DFT results

compound & space group & method & result \\
\hline
sulfur tetrachloride & I-43m & r²SCAN+D4 & volume 26 Å³/atom \\
Fr$_{4}$Sb$_{2}$S$_{5}$ & P1 & r²SCAN+rVV10 & formation energy -1.0 eV/atom \\